Calculated properties

Compound & Space group & Case & Functional & Formation energy E$_f$ [eV] \\
\hline
ordered RuGe$_{0.5}$Sn$_{0.5}$ & P4/mmm & neutral Ru vacancy defect (Vac$_\text{Ru}$), 32-atom supercell, referenced to the pure elements & DFT (PBEsol) & 0.84 \\
Cd3Sn3WO12 & R3 & neutral O vacancy (site 1 of 4), 38-atom cell, from the pure elements & r²SCAN+D3(BJ) & 3.05 \\